DFT results

SiGe5N8 (space group No. 9)
functional: r2SCAN
total (electronic + ionic) dielectric constant: 9

RbAuClF2 (space group C2/m)
functional: PBEsol
remark: doubtful
total (electronic + ionic) dielectric constant: 6

CaY2O4 (space group No. 63)
functional: r2SCAN+D3(BJ)
total (electronic + ionic) dielectric constant: 26

YNbO4 (space group F-43m)
functional: PBEsol+D3(BJ)-ATM
total (electronic + ionic) dielectric constant: 4

Na2InGaSe4 (space group No. 82)
functional: PBEsol
total (electronic + ionic) dielectric constant: 9

CsMg2GaSe4 (space group No. 121)
functional: r2SCAN
total (electronic + ionic) dielectric constant: 9

CaPdSb2O6 (space group No. 146)
functional: PBEsol
remark: doubtful
total (electronic + ionic) dielectric constant: 17

Mg2PN3 (space group Cmc21), +2% biaxial strain in the (100) plane
functional: r2SCAN
total (electronic + ionic) dielectric constant: 9